CsAgO (I4/mmm, No. 139), starting from the I-4m2 structure
functional: HSE06@PBE
computed electronic band gap: 2.9 eV